First-principles data

Tm4BS3 (R-3m) | DFT (PBEsol) (remark: 4f moments left out; the magnetic order is undecided) | magnetization M 0.05 Bohr magnetons per atom
CsAuF4 (Immm, orthorhombic) | PBE0 | magnetization M 0.00 Bohr magnetons per atom
Y3Au7Si4 (Immm, orthorhombic) | DFT (r2SCAN) | magnetization M 0.00 Bohr magnetons per atom
Ruddlesden–Popper Sr3V2O7 (I4/mmm, tetragonal) | r²SCAN+U (remark: the magnetic order is undecided) | magnetization M 0.00 Bohr magnetons per atom